Task: estimate the r2SCAN+rVV10 result for the reaction O-Nb(OEt)4* + H2O → O-Nb(OH)(OEt)3* + EtOH (co-reactant's ligand exchange; following O-H* + Nb(OEt)5 → O-Nb(OEt)4* + EtOH; the grafted Nb is bonded to one O and one OH of the surface) on (101)-oriented alpha-cristobalite SiO₂ with a silanol number of 4.9 OH/nm2 (all single silanols) (1.63 nm² supercell) (remark: not checked against measurements).
Answer: reactant adsorption energy (negative if bound) -0.87 eV, final-state energy with the by-product desorbed, referenced to the isolated reactants 0.63 eV, reaction energy from separated reactants to separated products at the most favorable site found 0.11 eV, energy of the adsorbed products relative to the separated reactants, prior to desorption -0.80 eV and gaseous product desorption energy 1.43 eV